DFT results

Task: estimate the LAK on r2SCAN geometries result for an H atom (neighbours Ga at 1.59 Å (which has 3 O), Zn at 1.88 Å (3 O); nearest O at 2.64 and 2.76 Å) at an O vacancy with one H 3.5 Å away (charge 0; as H on metal; the missing O was bonded to 1 In, 1 Ga and 2 Zn; the metals nearest to the vacant site are Zn at 1.6 Å, Ga at 2.1 Å, Zn at 2.2 Å, Zn at 2.2 Å and Zn at 3.6 Å) in glassy InGaZnO₄ (remark: not checked against measurements; a learned potential made the glass; this form is never the stable one in HSE06).
Answer: ¹H Fermi contact hyperfine coupling 4.7 MHz, ¹H hyperfine coupling tensor principal component (smallest in magnitude) 3.2 MHz, middle eigenvalue of the ¹H hyperfine matrix (ordered by magnitude) 3.6 MHz and ¹H hyperfine interaction along the principal axis of strongest coupling 7.2 MHz